- hydroxylated (101) face of α-cristobalite (SiO2) bearing 4.9 Q³ silanols per nm², etch step (*O)3SiBr + HF(g) → (*O)3SiF + HBr(g) (HF replacing Br), 1.63 nm² cell: HSE06-D3(BJ)//r2SCAN+rVV10 with a ωB97M-V cluster correction (remark: r2SCAN+rVV10 missed its lab check on barriers) energy barrier from the adsorbed reactants to the transition state 1.67 eV, ETS (relative to separated reactants) 1.16 eV, E(TS) − E(adsorbed products) 1.98 eV
- O/TiN(111) (1 ML in bulk-continuation N sites, 1/3 of the O present as OH), surface Ti atom (bonded to 3 O, and to F of the adsorbate; 0.6 Å above the adsorbate-free surface's top heavy atom) beside adsorbed atomic F, coverage 1.08 per nm²: r2SCAN ΔSCF on r2SCAN+rVV10 geometries (remark: its lab check passed, but had no case like this; an idealized termination; its calibration, in a metal, may not carry over; a bond of the surface opens) Ti 2p3/2 core-level binding energy (CLBE, Fermi-level reference, aligned to one measured peak) 455.99 eV
- polar orthorhombic (Pca21) ZrO2 with Al on 6.25% of the cation sites, compensating vacancies on 1.56% of the O sites and uncompensated vacancies on 3.12% of the O sites, stress-free, one quasi-random Zr30Al2O61 cell, single domain, axis 1 the long one and 3 along the polarization as counted from fluorite: r2SCAN+rVV10 (remark: not checked against measurements) elastic stiffness C44 73 GPa, elastic stiffness C55 62 GPa, elastic stiffness C66 99 GPa
- Cu at the Σ17 (530)[001] symmetric tilt grain boundary in bcc Mo, substituting for Mo, 3.46 solute atoms per nm²: PBEsol + Landauer transport (remark: the same calculation in r2SCAN missed its lab check on pure metals' clean boundaries; may not be converged) ΔγGB (specific resistance change from the clean GB) -0.044 fΩ m², specific resistance (resistance × area) 0.767 fΩ m², mean reflection coefficient for electrons 48.7 %, G/A (Landauer) 0.6345 ×10¹⁵ S/m²
- indium gallium zinc oxide (P2/m), vanadium at the gallium position, Ga and Zn ordered in rows, charge +1, spin 1/2, about Cs symmetry, nucleus: O with 1 V at 1.86 Å, 1 Ga at 1.93 Å and 1 Zn at 2.04 Å, 1.86 Å from the atom with the most spin, mean of 2 alike: r2SCAN on HSE06 geometries nuclear quadrupole coupling constant of ¹⁷O 5.04 MHz, ∫(ρ↑ − ρ↓) dV over the atom's Voronoi cell 0.021 electrons
- gaseous SiEt2Cl2, name: dichlorodiethylsilane: CCSD(T)//ωB97X-D3(BJ) (remark: the ion is at best metastable) adiabatic electron affinity (AEA) -0.12 eV
- α-Al2O3 (0001) (hydroxylated, bridging OH: 15.3 nm⁻²), surface O atom (bonded to H and 2 Al, and to Sn of the adsorbate; donating 2 H bonds to O; 0.1 Å above the adsorbate-free surface's top heavy atom) beside intact adsorbed Sn(OMe)4, coverage 0.73 per nm²: HSE06 ΔSCF on r2SCAN+rVV10 geometries (remark: its lab check passed, but had no case like this) O 1s binding energy (referenced to the vacuum level of the adsorbate-free surface, calibrated to one measured line) 536.57 eV, ΔBE(O 1s) vs. the substrate peak 2.42 eV
- reaction Ru(acac)2(CO)2(g) + chd(g) → Ru(s) + cyclo[CH2CH2CH2CH2CHCH](g) + 3 C2H4(g) + 6 CO(g), acac: acetylacetonate, chd: 1,3-cyclohexadiene: ωB97M(2) with measured sublimation enthalpies (remark: the same calculation in ωB97M-V missed its lab check) ΔH_298K for the reaction 5.33 eV
- Rb–Rh pair (neutral atoms, isolated), lowest electronic state found, relative to the separate atoms: scalar-relativistic MP2 (remark: not checked against measurements) interaction energy ΔE_int at 1 Å 186.0 eV, interaction energy ΔE_int at 1.1 Å 114.2 eV, interaction energy ΔE_int at 1.2 Å 70.65 eV, interaction energy ΔE_int at 1.3 Å 43.56 eV, interaction energy ΔE_int at 1.4 Å 26.34 eV
- bare RuAl(110), C atom (in C5H5; bonded to H and 2 C, and to Ru of the surface; one of 5 alike) of reacted MgCp2 (split into C5H5Mg (on Al and Ru) and C5H5 (on Ru)), coverage 1.00 per nm²: RPBE ΔSCF on r2SCAN+rVV10 geometries (remark: its lab check passed, but had no case like this; other products may be lower) C 1s core-level binding energy (CLBE, Fermi-level reference, aligned to one measured peak) 284.34 eV
- substrate-free ultrathin HfO2 film (polar orthorhombic Pmn21 parent phase, (101) orientation, 2 cation layers), indexed on a 3.4 × 5.1 × 3.8 Å cell, bare, faces named by its polarization as cut: HSE06 on r2SCAN+rVV10 geometries (remark: not checked against measurements) relative energy of the parent bulk polymorph, referenced to bulk monoclinic P21/c 135.6 meV per cation
- gas-phase ion-pair formation e⁻ + ZnEt(NEt2) → ZnEt⁻ + NEt2⁺ (rearranged) + e⁻: ωB97M-V//ωB97X-D3(BJ) (remark: not checked against measurements) minimum energy thermochemically required for the reaction at 0 K 7.32 eV
- monoclinic (P21/c) ZrO2 with Ti on 6.25% of the cation sites, stress-free, one quasi-random Zr30Ti2O64 cell: LDA (remark: not checked against measurements) minimum pseudocubic lattice parameter 5.065 Å, length of the middle pseudocubic axis 5.162 Å, largest pseudocubic lattice parameter 5.228 Å
- otherwise H-covered Si(110), band of the bend of H bonded to two Si (one mode per cell) at the reacting site after the step SiH2CH3* → SiH* + CH4(g) (at two bonded surface atoms (Si-SiH2CH3 and Si-H)), 1.3 nm² cell: PBEsol (remark: not checked against measurements; the product may have lower forms) IR intensity per cell with the field normal to the surface 1.8 km/mol
- oxygen vacancy in amorphous Ga–Zn–O (Ga:Zn = 5:1), 174-atom sample no. 5: DD-PBE0 (remark: a learned potential made the glass; not checked against measurements) (+2/0) charge transition level below the conduction band minimum, between the most stable site of each charge state 0.93 eV
- an isolated pair of neutral Mn and Sb atoms, lowest electronic state found, spin-unrestricted: scalar-relativistic CCSD(T) (remark: unlike r2SCAN's) excess of α over β electrons at an interatomic distance of 1.2 Å 0.00, excess of α over β electrons at an interatomic distance of 1.6 Å 2
- reaction BOCH(CH2N(CH3)2)(CH3)* → dmap* + B* on Cu(111), dmap: 1-dimethylamino-2-propoxide: RPBE//rev-vdW-DF2 (remark: not checked against measurements) reaction energy at infinite separation of the adsorbed species 2.43 eV
- β-gallium sesquioxide, point defect Na(Ga), in its lowest form at each charge: DD-r2SCAN (remark: not checked against measurements) relaxation volume (charge state -1, electron reservoir at the VBM) 9.0 Å3, relaxation volume of the defect with charge -1, electron chemical potential at the CBM 1.9 Å3